{"formula": "Zn2SrSi2", "sg": "I4/mmm", "xc": "r²SCAN", "volume [Å³/atom]": 19}
{"formula": "UY2Na3S6", "sg": "C2/m", "xc": "r²SCAN", "mean atoms-in-molecules (AIM) basin volume for Na [Å^3]": 9.4, "mean atoms-in-molecules (AIM) basin volume for Y [Å^3]": 14.5, "mean atoms-in-molecules (AIM) basin volume for U [Å^3]": 21.1, "mean atoms-in-molecules (AIM) basin volume for S [Å^3]": 33.3}